Simulation summary

Crystal & Symmetry & Case & Theory & Result \\
\hline
B$_{4}$Sb$_{3}$P & P$\bar{4}$3m & - & PBE & largest normal-mode wavenumber at the simulation cell's Brillouin-zone center 653.0 1/cm; alloy formation enthalpy from the F$\bar{4}$3m parent compounds BP and BSb 93.55 meV/atom \\
GaInPAs & Cm & - & PBEsol & largest normal-mode wavenumber at the simulation cell's Brillouin-zone center 315.8 1/cm \\
GaSb & - & - & rev-vdW-DF2 & largest normal-mode wavenumber at the simulation cell's Brillouin-zone center 188.7 1/cm \\
ordered Cd$_{0.25}$Hg$_{0.75}$Te & P$\bar{4}$3m & - & PBEsol & largest normal-mode wavenumber at the simulation cell's Brillouin-zone center 144.9 1/cm; alloy formation enthalpy from the F$\bar{4}$3m parent compounds CdTe and HgTe 2.813 meV/atom \\
WTeMo2O12 & Cm & - & PBEsol & largest normal-mode wavenumber at the simulation cell's Brillouin-zone center 1017 1/cm \\
ordered Mo$_{0.5}$W$_{0.5}$O$_{3}$ & P4mm & - & CHGNet 0.3.0 (machine-learned potential) & largest normal-mode wavenumber at the simulation cell's Brillouin-zone center 1001 1/cm \\
Ga$_{6}$Te$_{3}$SeS$_{2}$ & - & ultrathin sheet & PET-OMat-S (machine-learned potential) & largest normal-mode wavenumber at the simulation cell's Brillouin-zone center 289.0 1/cm \\
Eu$_{2}$Cl$_{3}$F & Pn$\bar{3}$m & - & SevenNet-l3i5 (machine-learned potential) & largest normal-mode wavenumber at the simulation cell's Brillouin-zone center 229.8 1/cm \\